Calculated properties

crystal  space group  system  method  remark  result
reactant complex of the gas-phase ligand exchange Ir(hfac)(CO)2 + AlCl3 → IrCl(CO)2 + Al(hfac)Cl2  -  singlet; hfac: hexafluoroacetylacetonate  ωB97X-D3(BJ)  -  relative entropy at 298 K and 1 bar (vs. separated reactants) -176.7 J/(mol K); net Hirshfeld charge on the first reactant moiety 0.30 e
the reaction H2O* → OH* + H* on Ir(111) precovered with 7.8 Cl per nm²  -  1.03 nm² cell  rev-vdW-DF2  the layer rearranges into a higher form than its reference, and a lower one may exist; the search may have missed a lower arrangement of the layer  O–H distance in the transition state, breaking bond 1.64 Å; modulus of the imaginary harmonic frequency of the transition structure on a rigid slab 171 cm^-1; Bader charge on the adsorbate in the transition state (net) -0.20 e; ZPE(TS) − ZPE(reactant state) -0.16 eV
substitutional Pb solute at the (221)[1-10] Σ9 symmetric tilt grain boundary of fcc Al  -  80-site bicrystal (narrowest width 5.6 Å, GBs 14 Å apart) with one Pb per 0.48 nm² of GB, stretched normal to the GB plane at 0 K with the lateral cell vectors frozen, strain defined with respect to the clean GB cell's length  DFT (r2SCAN)  -  interatomic distance of the Al-Al pair the load elongates most, at 0% strain 2.76 Å; radius of the largest empty sphere between nuclei at 0% strain 2.3 Å
polar orthorhombic (Pca21) HfO2 with Sc on 12.5% of the cation sites and compensating vacancies on 3.12% of the O sites  -  (001) film at 0% biaxial strain, one quasi-random Hf28Sc4O62 cell, single domain, axis 1 the long one and 3 along the polarization as counted from fluorite  DFT (r2SCAN)  not checked against measurements  out-of-plane d33,f of a substrate-clamped film -2.13 pm/V
low-density amorphous InGaZnO4 (4.75 g/cm³)  -  O atom (bonded to 1 In and 2 Ga; 3.60 Å from the defect) at two interstitial H from a split H2 (charge 0; as one H on metal and a hydroxyl; the metals nearest to either H are Zn at 1.6 Å, Ga at 2.5 Å, Zn at 2.5 Å, Ga at 3.2 Å and In at 3.7 Å)  HSE06 on r2SCAN geometries  such values missed their lab check; a learned potential made the glass  ¹⁷O quadrupole coupling constant (C_Q) 5.87 MHz
3C-gallium monophosphide  -  Mn-on-Ga substitution  DFT (r2SCAN)  -  unpaired electron number in the q = 0 state 4; unpaired electron number in the q = -1 state 5; local magnetic moment on the Mn atom in charge state 0, within its PAW sphere 3.87 μ_B; local magnetic moment on the Mn atom in charge state -1, within its PAW sphere 4.12 μ_B
aqueous equilibrium [As(C2H4NO2)(OH)5]⁻ ⇌ [AsO3(C2H4NO2)]²⁻ + 2 H2O + H⁺  -  ligand, in any protonation state: glycinate  ωB97M-V/SMD//B3LYP-D4 with 12 explicit outer waters plus a DLPNO-CCSD(T) correction found without them  the same calculation in ωB97M-V/SMD missed its lab check; the method's mean absolute error on like measurements is 1.9 log units  pK_a at 25 °C 2.7
reaction Ru(C2H5)Cl3* + H* → RuCl3* + C2H6* on the Al/Ru-terminated RuAl(110) surface  -  -  rev-vdW-DF2  this method missed its lab check; the saddle is only one stage's, and another may be higher; DFT didn't follow the whole path  activation barrier from reactants adsorbed at infinite separation 0.85 eV
hexagonal lanthanum(III) oxide  P-3m1  Ti-on-La substitution, M_tot = 1 μ_B at q = 0, M_tot = 0 μ_B at q = -1, metastable state at q = 0  HISS  the spin is unsure; a lower electronic state was found; one vibration describes it poorly; such barriers missed their lab check, and real ones can be far lower  classical thermal barrier for electron capture from the 1D configuration-coordinate model, starting charge state 0 0.25 eV; Marcus electron-capture barrier, q = 0 0.13 eV
CH3CH2I* → CH3CHI* + H* on Rh(111) precovered with 5.0 I/nm²  -  A = 1.01 nm²  rev-vdW-DF2  this method missed its lab check on clean surfaces' barriers  E_a from the adsorbed reactant 1.01 eV; reverse activation energy relative to the separately adsorbed products 0.73 eV; saddle-point energy with respect to the gaseous reactant 0.45 eV
beta-trisilicon tetranitride  -  complex formed by a Ge-on-Si substitution and a C-on-Si substitution, M_tot = 1 μ_B at q = +1, M_tot = 0 μ_B at q = 0, metastable state at q = 0  hybrid DFT (HSE06)  one vibration describes it poorly; from an extrapolated curve; such values missed their lab check  S (q = +1, from the q = 0 geometry) 31
O-site N near the a-HfO2/a-InGa3Zn2O8 interface  -  site in the amorphous InGa3Zn2O8 film, 0.1 Å off interface 1, bonds to 2 hafnium and 1 indium  HISS  one site in one model; shallow levels aren't counted; includes a wider rearrangement of the stack; a more oxidized form may be more stable  preferred charge state for a Fermi level at the valence band top of amorphous InGa3Zn2O8 5 e; thermodynamically stable charge state for E_F at the a-InGa3Zn2O8 CBM -1 e
amorphous In-Ga-Zn oxide (In:Ga:Zn = 2:3:1)  -  O atom (bonded to 2 In and 1 Ga; 2.58 Å from the defect) at an O vacancy with one H 2.0 Å away (charge -1; as H on metal; the missing O was bonded to 1 In and 2 Ga; the metals nearest to the vacant site are In at 1.5 Å, Ga at 2.0 Å, Ga at 2.6 Å, Zn at 3.3 Å and Ga at 3.4 Å)  LAK on r2SCAN geometries  such values missed their lab check; a learned potential made the glass; it may ionize in a larger cell; metals trap two of the electrons, and in HSE06 such forms are almost never as stable as charge +1  ¹⁷O quadrupole coupling constant (C_Q) 4.67 MHz
clean (0001) surface of cobalt  -  C atom (bonded to O, and to 3 Co of the surface) of intact adsorbed CO, 1.19 nm⁻² coverage  PBEsol ΔSCF on r2SCAN+rVV10 geometries  not checked against measurements  ΔBE(C 1s) vs. C bonded to O in CO(g) (adsorbate-free surface work function Φ added) -5.97 eV
two-layer MoSSe stack with atomic planes S, Mo, Se, Se, Mo, S from bottom to top, under interlayer sliding from AbA BcB into AbA CaC stacking  -  strain: +2% biaxial, stacking order: bottom → top, anions: uppercase  rev-vdW-DF2  not checked against measurements  unit-cell parameter frozen at the single-layer value for the imposed strain 3.292 Å; change in the electrostatic potential rise from the vacuum below to the vacuum above 96.6 mV; switchable 2D polarisation (half the magnitude of the change in vertical dipole per unit area) 0.428 pC/m; monolayer (1L) 2D stiffness C11 108.7 N/m; monolayer (1L) 2D stiffness C12 25.1 N/m
NiSi(010) slab with one Ir atom substituted at the Ni site 5.0 Å below its Ni/Si-terminated surface  -  lattice parameters b < a < c  BEEF-vdW on rescaled rev-vdW-DF2 geometries  the same calculation in rev-vdW-DF2 missed its lab check on pure metals  reaction energy for substituting Ir for Ni, consuming solid Ir and forming ferromagnetic solid Ni -0.35 eV
structurally distorted (100)-oriented cubic TaN with a bare surface  -  surface Ta atom (bonded to 5 N, and to Cl of the adsorbate; 0.5 Å below the adsorbate-free surface's top heavy atom) beside reacted SiH3Cl (split into SiH2 (on N and Ta), H (on Ta) and Cl (on Ta)), 0.65 nm⁻² coverage  r2SCAN+rVV10  the thin slab distorts; the surface is metastable, as it has a lower form; other products may be lower  minimum bond distance r_min(Ta–N) 2.22 Å; d_max(Ta–N) 2.33 Å; distance from surface Ta to the bonded Cl atom of the adsorbate 2.42 Å
niobium disilicide (NbSi2)  P6_222  Co-on-Nb substitution, element-rich limits at μ_i = μ_i(pure element) or where a vacancy formation energy reaches zero, other compounds neglected  RPBE on r2SCAN geometries  not checked against measurements  defect formation energy of dissolved Co, Nb-rich chemical potentials, bulk Co reference 2.03 eV; defect formation energy of dissolved Co, Si-rich chemical potentials, bulk Co reference 0.45 eV
amorphous In-Ga-Zn oxide (In:Ga:Zn = 1:4:1)  -  O atom (bonded to 1 In, 2 Ga and 1 Zn at 1.88 to 2.27 Å), defect-free, quenched sample 8  LAK on r2SCAN geometries  such values missed their lab check; a learned potential made the glass  ¹⁷O quadrupole coupling constant (C_Q) 1.62 MHz
reaction Co(EtCp)2* → Co(EtCp)* + (EtCp)* on Si-terminated CoSi2(111) precovered with 5.4 Cl per nm²  -  A = 1.49 nm²  harmonic transition-state theory on r2SCAN+rVV10//rev-vdW-DF2  the same calculation in rev-vdW-DF2 missed its lab check on clean surfaces' barriers; the saddle has no imaginary mode on a rigid slab; any barrier to entering the layer is left out; DFT didn't follow the whole path; the saddle is mainly another motion than the bond's breaking; may be too fast, as any rise to the separated fragments isn't counted  log10 of the reactive uptake coefficient at 300 °C, excluding site blocking by the layer -5.9
Al(N(CH3)2)3I adsorbed on Al/Cu-terminated θ-CuAl2(101)  -  -  r2SCAN+rVV10//rev-vdW-DF2  the same calculation in rev-vdW-DF2 missed its lab check  formation energy relative to Al(s), CH4(g), NH3(g), HI(g) and H2(g) 1.59 eV
hydroxyl-covered monoclinic ZrO2(-111) with a bridging OH density of 4.5 × 10¹⁴ cm⁻²  -  surface Zr atom (bonded to 6 O, and to F of the adsorbate; 1.2 Å below the adsorbate-free surface's top heavy atom) beside reacted CF2 (split into CHFO (with OH from the slab, on Zr) and F (on Zr)), 0.75 nm⁻² coverage  r2SCAN on r2SCAN+rVV10 geometries  other products may be lower  ground-state partial charge on Zr from Bader analysis 2.71 e; Q_Bader of Zr (final state, incl. core-hole charge) 2.78 e
single Sr atom on free-standing monolayer 1H-MoS2 with one S of the top layer substituted by O  -  adsorbed from above  r2SCAN+rVV10  the spin state depends on the k-mesh  Hirshfeld spin moment of Sr 0.00 μ_B; total spin moment of the cell 2 μ_B
H* on Si-terminated TaSi2(10-12) with CH3O* preadsorbed at a coverage of 7.9 nm⁻²  -  A = 1.53 nm²  r2SCAN+rVV10//rev-vdW-DF2  the same calculation in rev-vdW-DF2 missed its lab check on clean surfaces; the surface itself rearranges; the layer rearranges into a lower form than its reference; the layer has a lower arrangement that the search missed; the search may have missed a lower arrangement of the layer; may include a further rebuilding of the surface  E_form (ref. H2(g)) -0.47 eV; shift in adsorption energy vs. the clean surface (positive if weaker) -0.01 eV
α-AlF3(01-12) at its fivefold site  -  ligand transfer F* + NbCl5 → Cl* + NbFCl4, which hands Cl to a top Al atom (originally bonded to 5 F), 1.92 nm² cell  RPBE//r2SCAN+rVV10  not checked against measurements  energy of the most stable bound state found, relative to the separated reactants -0.41 eV
reaction Ru(cymene)(tmm)* → Ru(cyclo[C(CH(CH3)2)CHCHC(CH2)CHCH])(tmm)* + H* on Ru(0001) precovered with 1.9 tmm per nm²  -  1.59 nm² cell, cymene: p-cymene, tmm: trimethylenemethane  harmonic transition-state theory on r2SCAN+rVV10//rev-vdW-DF2  the same calculation in rev-vdW-DF2 missed its lab check on clean surfaces' barriers; the barrier may be too high, as the path starts above the reactants' lowest state; any barrier to entering the layer is left out; may be too fast, as any rise to the separated fragments isn't counted  log10 of the reactive uptake coefficient at 300 °C, excluding site blocking by the layer 0.0
dissociation of Al(CH3)2Cl* into Al(CH3)Cl* and CH3* on the Al-terminated Al3Ta(110) slab precovered by CH3 at 8.6 per nm²  -  A = 1.4 nm²  RPBE//rev-vdW-DF2  the layer has a lower arrangement that the search missed; the layer rearranges into a higher form than its reference, and a lower one may exist  saddle-point energy with respect to the gaseous reactant 4.58 eV
wurtzite aluminium nitride  -  complex formed by a missing Al atom and a Ca-on-Al substitution, M_tot = 1 μ_B at q = -1, M_tot = 2 μ_B at q = -2, metastable state at q = -2  HSE06 + one-dimensional multiphonon theory  a lower electronic state was found; the pair isn't bound at some charges; from an extrapolated curve; such values missed their lab check badly, and real capture can be far faster  electron-capture cross section of the -1 charge state at 300 K, direct multiphonon process 2.8e-16 cm²; electron-capture cross section of the -1 charge state at 150 K, direct multiphonon process 6.8e-17 cm²; electron-capture cross section of the -1 charge state at 450 K, direct multiphonon process 5.1e-16 cm²; electron capture coefficient C_n at 300 K by direct multiphonon capture, initial charge state -1 6e-09 cm³/s; apparent activation energy for thermally activated electron capture, from σ_n(T) near 300 K, capture at charge -1 0.04 eV
interstitial O near the interface of Hf0.5Zr0.5O2/SiO2 on Si(001)  -  1.9 Å into the amorphous Hf0.5Zr0.5O2 from interface 2, the first interface of SiO2 with Hf0.5Zr0.5O2, bonded to 2 Hf + 1 O at charge 0, bonded to 2 Hf + 1 Zr at charge -2  TASK  one site in one model; one charge is only metastable; the same calculation in HSE06 missed its lab check  thermodynamic charge-state transition energy (0/-2) from the top of the silicon valence band -1.92 eV
monoclinic HfO2 (-111) surface after fluorination (18.3 × 10¹⁴ F atoms/cm²)  -  surface F atom (bonded to 3 Hf; 3.5 Å below the adsorbate-free surface's top heavy atom; one of 2 alike) beside intact adsorbed AlEt3, 0.76 nm⁻² coverage  r2SCAN on r2SCAN+rVV10 geometries  the surface is metastable, as it has a lower form; partly dissociated, with a bond stretched by over 18%; a bond of the surface opens  ground-state partial charge on F from Bader analysis -0.78 e; Q_Bader of F (final state, incl. core-hole charge) -0.06 e; peak-to-peak variation of the initial-state fluorine 1s shift among like atoms 0.12 eV
Ta2AlC  P6_3/mmc  Mn-on-Al substitution  RPBE on r2SCAN geometries  not checked against measurements  Mn impurity formation energy, referenced to bulk Mn and bulk Al 0.89 eV
diamond-cubic germanium  Fd-3m  substitutional Ag impurity, at the measured lattice, charge -2, spin 1/2, about Cs symmetry, nucleus: Ge with 3 Ge at 2.43 to 2.45 Å and 1 Ag at 2.48 Å, with the most spin  hybrid DFT (HSE06)  probably depends on the cell's size; sensitive to the k-mesh  Voronoi atomic spin population ρ 0.234 electrons; local s-channel spin population (PAW-sphere projection) 0.027 electrons; p-projected spin magnetization within the atom's PAW sphere 0.120 electrons